Calculated properties

According to a mean-field microkinetic model on rev-vdW-DF2 (worse than guessing on published processes), molybdenum thermal ALD on the Mo(110) surface by alternating MoBr₄ and H₂O pulses (doses: 10 Pa for 2 s then 100 Pa for 10 s, with 5 s purges) (remark: this model missed its lab check; saturation is unsure, as dense layers rebuild the surface; no growth of Mo, with solid MoBr2 favoured; that may be false, as this functional puts deposition too far uphill) has a net Mo gain per ALD cycle at a substrate temperature of 100 °C of 0.00 atoms/nm², a net Mo gain per ALD cycle at a substrate temperature of 200 °C of 0.00 atoms/nm² and a net Mo gain per ALD cycle at a substrate temperature of 300 °C of 0.00 atoms/nm².